{"compound": "ZrHf2Ru", "space_group": "P4mm", "method": "DFT-PBEsol", "room-temperature resistivity [micro-ohm cm]": 32.2}
{"compound": "Ti2Pd3", "space_group": "C2/m", "method": "DFT-PBEsol", "remark": "without LO-TO splitting", "highest-frequency Γ mode without LO–TO splitting [cm-1]": 255}
{"compound": "Rh3Sn", "space_group": "Pm-3m", "method": "DFT-PBEsol", "E_form [eV per atom]": -0.25}
{"compound": "2-MnP4", "method": "DFT (r2SCAN)", "calculated E_gap [eV]": 0.63, "measured": "MnP4 (monoclinic 8-layer (8L), C2/c): band gap = 0.28 eV (single crystal, thermal gap, twice the resistivity activation energy, resistivity vs temperature)"}
{"compound": "La3Bi6SbAs2", "space_group": "C2/m", "system": "+1% biaxial strain in the (010) plane", "method": "PET-OMat-S (machine-learned potential)", "remark": "doubtful: it relaxed to a cell whose proportions differ from the given one's by over 8%", "volume per atom [Å3/atom]": 30.3}
{"compound": "TiAgZn", "space_group": "P-6m2", "system": "cell parameters taken from HfAgZn", "method": "DFT (LDA)", "density of states N(E) averaged over approximately EF ± 0.2 eV [states/eV per atom]": 0.825, "mean magnitude of the group velocity on the Fermi surface [10⁵ m/s]": 3.123}
{"compound": "In3GaSe4", "space_group": "R3m", "system": "under uniaxial strain of -1.6% in the [11-20] direction", "method": "MACE-MPA-0+D3(BJ) (machine-learned potential)", "remark": "without LO-TO splitting", "highest-frequency Γ mode without LO–TO splitting [cm-1]": 255}
{"compound": "Nb2Al", "space_group": "I4/mmm", "method": "DFT (r2SCAN)", "density [g/cc]": 6.763, "mean nearest-neighbour distance [Å]": 2.844, "a-axis length [Å]": 3.449, "c lattice constant [Å]": 8.786, "average of the 10 shortest interatomic distances from the Al site [Å]": 2.862, "measured": "Nb2Al (P42/mnm): density = 6.9 g/cm³"}